Computed values

At the RPBE level, the (111) surface of Ta2TcB2 (Cmmm) (remark: on (111), nearest to Tc) shows a barrier to splitting gaseous N2 in RPBE of 0.11 eV.
According to RPBE, the (100) surface plane of Ni4ScSn (F-43m) (remark: on (100), nearest to Ni) has a barrier to splitting gaseous N2 in RPBE of 2.30 eV, a barrier to splitting adsorbed N2 in RPBE of 2.56 eV and a transition-state energy for splitting N2 in RPBE of 2.3 eV.
At the RPBE level, the (001) surface of CrNb14O15 (Pmmm) (remark: on the CrNbO side of (001), next to Cr and Nb) shows a barrier to splitting gaseous N2 in RPBE of 0.29 eV, a barrier to splitting adsorbed N2 in RPBE of 1.25 eV, a transition-state energy for splitting N2 in RPBE of 0.29 eV and an energy of N2's fragments side by side in RPBE of -2.92 eV.
At the RPBE level, the (11-20) surface plane of Al2OsRu2Ti (P-3m1) (remark: on (11−20), nearest to Os) shows a barrier to splitting gaseous N2 in RPBE of 0.08 eV.
According to RPBE, the (100) surface plane of GaLa3O (Pm-3m) (remark: on the La2O side of (100), with the saddle 0.96 eV below the gas) has a barrier to splitting gaseous N2 in RPBE of 0.00 eV.
According to RPBE, the (110) surface plane of LaNi4Si (Cmmm) (remark: on the LaNi side of (110), nearest to Ni) has a barrier to splitting gaseous N2 in RPBE of 0.48 eV, a barrier to splitting adsorbed N2 in RPBE of 1.51 eV, a transition-state energy for splitting N2 in RPBE of 0.48 eV and an energy of N2's fragments side by side in RPBE of -0.78 eV.
At the RPBE level, the (121) surface plane of Co4Ni16OsPt19 (I4/m) (remark: on the Co2Ni8OsPt9 side of (121), next to Ni, Os and Pt) shows a barrier to splitting gaseous N2 in RPBE of 1.74 eV, a barrier to splitting adsorbed N2 in RPBE of 2.27 eV, a transition-state energy for splitting N2 in RPBE of 1.74 eV and an energy of N2's fragments side by side in RPBE of 0.33 eV.
At the RPBE level, the (11-20) surface of Sc2Co3Ga (P-3m1) (remark: on (11−20), nearest to Co and Sc) shows a barrier to splitting gaseous N2 in RPBE of 0.06 eV.
According to RPBE, the (010) surface plane of Cu2La2Rh (Cmcm) (remark: on (010), next to La and Rh) has a barrier to splitting gaseous N2 in RPBE of 0.94 eV and an energy of N2's fragments side by side in RPBE of -0.47 eV.
According to RPBE, the (011) surface plane of Al2La2PtRu (Pmc21) (remark: on the LaRu side of (011), next to La and Ru) has a barrier to splitting gaseous N2 in RPBE of 0.65 eV, a barrier to splitting adsorbed N2 in RPBE of 1.21 eV, a transition-state energy for splitting N2 in RPBE of 0.65 eV and an energy of N2's fragments side by side in RPBE of -0.55 eV.
According to RPBE, the (110) surface of Zr4Tc7Ge6 (Im-3m) (remark: on the Tc side of (110), with the saddle 0.26 eV below the gas) has a barrier to splitting gaseous N2 in RPBE of 0.00 eV.
At the RPBE level, the (100) surface of Zr15WN16 (Im-3m) (remark: on the Zr7WN8 side of (100), next to N and Zr) shows a barrier to splitting gaseous N2 in RPBE of 2.36 eV, a barrier to splitting adsorbed N2 in RPBE of 3.29 eV and a transition-state energy for splitting N2 in RPBE of 2.36 eV.
At the RPBE level, the (110) surface of CaCu3Al2 (Cmmm) (remark: on the CaAl side of (110), next to Al and Ca) shows a barrier to splitting gaseous N2 in RPBE of 0.56 eV, a barrier to splitting adsorbed N2 in RPBE of 0.69 eV and a transition-state energy for splitting N2 in RPBE of 0.56 eV.
According to RPBE, the (001) surface plane of Ca3Zn4 (Immm) (remark: on (001), next to Ca and Zn) has a barrier to splitting gaseous N2 in RPBE of 1.49 eV, a barrier to splitting adsorbed N2 in RPBE of 1.65 eV, a transition-state energy for splitting N2 in RPBE of 1.49 eV and an energy of N2's fragments side by side in RPBE of 0.15 eV.
At the RPBE level, the (011) surface plane of Al2La2OsPt (Pmc21) (remark: on the LaOs side of (011), next to La and Os) shows a barrier to splitting gaseous N2 in RPBE of 0.41 eV, a barrier to splitting adsorbed N2 in RPBE of 1.14 eV, a transition-state energy for splitting N2 in RPBE of 0.41 eV and an energy of N2's fragments side by side in RPBE of -0.80 eV.
According to RPBE, the (10-10) surface plane of hexagonal Laves phase Co2Mg (remark: on (10−10), next to Co and Mg) has a barrier to splitting gaseous N2 in RPBE of 1.25 eV, a barrier to splitting adsorbed N2 in RPBE of 1.76 eV, a transition-state energy for splitting N2 in RPBE of 1.25 eV and an energy of N2's fragments side by side in RPBE of -0.12 eV.